the gas-phase dissociative ionization e⁻ + GaH(NEtMe) → Ga(NEtMe)⁺ + H + 2 e⁻; B2GP-PLYP-D3(BJ)//ωB97X-D3(BJ) (remark: not checked against measurements); 0 K thermochemical limit for the reaction: 8.59 eV